Computed values

Formula; Space group; Method; Result
FeReF7; Fmmm; r²SCAN+U+rVV10; "density 4.90 g/cm³; energy above competing phases 63 meV/atom"
Fe7Co8Sn; I4/mmm; r2SCAN meta-GGA; "largest atomic moment 3.14 μB; magnetisation 2.15 T; size of the spin polarisation at Fermi level 12 %; lead of parallel spins over the best other order 83 meV per magnetic atom"